the RPA on a second structure type (on r2SCAN's orbitals) gives MgTe (magnesium telluride) (F-43m) (type: rock salt) a relative energy of the rock-salt form by the RPA of 50 meV per atom.